According to r2SCAN+rVV10, TlSn2IrS6 in R-3, #148 has a −ΔE_rxn for O2 uptake of 4.18 eV per molecule and a first-step O2 uptake by mass of 5.8 %.
At the r2SCAN+rVV10 level, K2PoTe2 in Cmce shows a −ΔE_rxn for O2 uptake of 3.86 eV per molecule and a first-step O2 uptake by mass of 4.4 %.
At the r2SCAN+rVV10 level, K2SbAs3Te2 in P-1 (remark: the crystal is unstable) shows a −ΔE_rxn for O2 uptake of 5.13 eV per molecule.
According to r2SCAN+rVV10, KBaAs in P63/mmc, #194 has a −ΔE_rxn for O2 uptake of 8.29 eV per molecule and a first-step O2 uptake by mass of 1.6 %.
At the r2SCAN level, TaOsSb in F-43m, #216 (species: O2) shows a −ΔE_rxn for O2 uptake of 7.90 eV per molecule and a first-step O2 uptake by mass of 8.1 %.
According to r2SCAN+rVV10, PbSnS3 in Pnma has a −ΔE_rxn for O2 uptake of 4.24 eV per molecule and a first-step O2 uptake by mass of 22.7 %.
At the r2SCAN level, Ag2Cu7O8 in Cmm2, #35 (species: O2, start: crystal) (remark: the crystal is unstable) shows a −ΔE_rxn for O2 uptake of 2.50 eV per molecule.
At the r2SCAN+rVV10 level, Cs2CuVS4 in Fddd, #70 shows a −ΔE_rxn for O2 uptake of 4.55 eV per molecule and a first-step O2 uptake by mass of 12.2 %.
According to r2SCAN, Cu2N2IBr in Pmn21 (remark: the crystal is unstable) has a −ΔE_rxn for O2 uptake of 3.09 eV per molecule.
According to r2SCAN, orthorhombic Bi2S3 has a −ΔE_rxn for O2 uptake of 3.81 eV per molecule and a first-step O2 uptake by mass of 28.0 %.
According to r2SCAN, Cu9O8 in P-1, #2 (species: O2, start: crystal) (remark: the crystal is unstable) has a −ΔE_rxn for O2 uptake of 4.66 eV per molecule.
At the r2SCAN+rVV10 level, CsHg2Se3 in C2, #5 (remark: the crystal is unstable) shows a −ΔE_rxn for O2 uptake of 5.18 eV per molecule.